DFT results

crystal, system, functional, remark, trap level Et(+2/0) referenced to EV of orthorhombic HfO₂ [eV], trap level Et(0/-1) referenced to EV of orthorhombic HfO₂ [eV], trap level Et(-1/-2) referenced to EV of orthorhombic HfO₂ [eV]
O vacancy near the o-HfO₂(100)/a-SiO₂ interface, "depth 0.3 Å into o-HfO₂ measured from interface 1, 2 Hf + 1 Si coordination", TASK, one site in one model; the same calculation in HSE06 missed its lab check, 3.38, 4.66, 4.61